First-principles data

With DFT (r2SCAN), we obtain for Ca3Ni4As4 (P-6m2) a ⟨σ_abs⟩/V over the 700–1350 nm band for a small sphere in H₂O of 5.4 μm² per μm³ and a ⟨σ_abs⟩/V over the 400–700 nm band for a small sphere in H₂O of 33.5 μm² per μm³.
With DFT (r2SCAN), we obtain for orthorhombic RhCa2Sr (Cmcm) a ⟨σ_abs⟩/V over the 700–1350 nm band for a small sphere in H₂O of 7.5 μm² per μm³ and a ⟨σ_abs⟩/V over the 400–700 nm band for a small sphere in H₂O of 30.0 μm² per μm³.
With DFT (r2SCAN), we obtain for CaIn7Ga (Fmm2) a ⟨σ_abs⟩/V over the 700–1350 nm band for a small sphere in H₂O of 1.4 μm² per μm³ and a ⟨σ_abs⟩/V over the 400–700 nm band for a small sphere in H₂O of 6.7 μm² per μm³.
Calculations on tetragonal Pt2SrSb2 (P4/nmm) with DFT (r2SCAN) yield a ⟨σ_abs⟩/V over the 700–1350 nm band for a small sphere in H₂O of 7.0 μm² per μm³ and a ⟨σ_abs⟩/V over the 400–700 nm band for a small sphere in H₂O of 24.9 μm² per μm³.
Calculations on TiReMn (P-3m1) with DFT (r2SCAN) yield a ⟨σ_abs⟩/V over the 700–1350 nm band for a small sphere in H₂O of 2.0 μm² per μm³ and a ⟨σ_abs⟩/V over the 400–700 nm band for a small sphere in H₂O of 7.4 μm² per μm³.
Calculations on orthorhombic AlAgGe (Ama2) with DFT (r2SCAN) yield a ⟨σ_abs⟩/V over the 700–1350 nm band for a small sphere in H₂O of 1.7 μm² per μm³ and a ⟨σ_abs⟩/V over the 400–700 nm band for a small sphere in H₂O of 5.9 μm² per μm³.
With DFT-PBEsol, we obtain for tetragonal Sn5Au4 (I4/m) (wavelength: 633, thickness: 10) a ⟨σ_abs⟩/V over the 700–1350 nm band for a small sphere in H₂O of 2.9 μm² per μm³ and an average interband ε2 from 800 to 2500 nm of 62.9.
With DFT (r2SCAN), we obtain for orthorhombic Sn4NiLu (Cmcm) a ⟨σ_abs⟩/V over the 700–1350 nm band for a small sphere in H₂O of 3.8 μm² per μm³ and a ⟨σ_abs⟩/V over the 400–700 nm band for a small sphere in H₂O of 12.8 μm² per μm³.
With DFT (r2SCAN), we obtain for orthorhombic Pd2Lu7Te2 (Imm2) a ⟨σ_abs⟩/V over the 700–1350 nm band for a small sphere in H₂O of 6.5 μm² per μm³ and a ⟨σ_abs⟩/V over the 400–700 nm band for a small sphere in H₂O of 22.2 μm² per μm³.
Calculations on hexagonal Ga3Pd2Y (P6/mmm) (wavelength: 633, thickness: 10) with DFT (r2SCAN) yield a ⟨σ_abs⟩/V over the 700–1350 nm band for a small sphere in H₂O of 8.2 μm² per μm³ and an average interband ε2 from 800 to 2500 nm of 27.1.
With DFT (r2SCAN), we obtain for Nb3Mo4Pd (Im-3m) (wavelength: 633, thickness: 10) a ⟨σ_abs⟩/V over the 700–1350 nm band for a small sphere in H₂O of 2.9 μm² per μm³ and an average interband ε2 from 800 to 2500 nm of 80.0.
With DFT (r2SCAN), we obtain for AgInSn (Fmmm) a ⟨σ_abs⟩/V over the 700–1350 nm band for a small sphere in H₂O of 1.9 μm² per μm³ and a ⟨σ_abs⟩/V over the 400–700 nm band for a small sphere in H₂O of 8.5 μm² per μm³.